| Compound | Space group | Method | Result |
|---|---|---|---|
| GaPdZnO$_4$ | C2/m | r²SCAN | electrons per atom (filled shells, Zn 3d) 9.9; band centre from the Fermi level (filled shells, Zn 3d) -6.33 eV; electrons per atom (filled shells, Pd 4d) 8.2; band centre from the Fermi level (filled shells, Pd 4d) -3.95 eV; electrons per atom (filled shells, Ga 4s) 0.5; band centre from the Fermi level (filled shells, Ga 4s) -7.37 eV |
| RhW$_4$Nb$_5$ | P4/mmm | r²SCAN | volume 16.7 Å³ per atom |